Simulation summary

Within PBEsol, α-LiGaO2 is found to have a conduction-band effective mass of 0.40 m0.
zinc-blende AlP (No. 216) (+3.6% uniaxial strain along [110]) was studied in r2SCAN (remark: doubtful: the result may have an error that comes from the set-up or the analysis), where its conduction-band effective mass equals 0.35 m0.
Within PBE+D3(BJ), trigonal SrMg2Bi2 (No. 164) is found to have a conduction-band effective mass of 0.04 m0.
Within PBEsol, trigonal CdPbSe2 (No. 156) is found to have a conduction-band effective mass of 0.34 m0.